Simulation summary

[GGA-PBEsol] AgHfZr4(110) surface (#123), 4.4 Å thick film: surface formation energy = 1.57 J/m^2
[rev-vdW-DF2] Ba2Cu4Zn5 (C2/m), (100) surface, 5.1 Å film (remark: doubtful: it includes the strain energy of another functional's geometry): surface formation energy = 0.76 J/m^2
[GGA-PBEsol] AlCo2Ti(100) surface (#44), 6.2 Å thick film: surface formation energy = 2.64 J/m^2
[HSE06] BiO8SbSc2(010) surface (#65), 6.9 Å thick film: surface formation energy = 0.55 J/m^2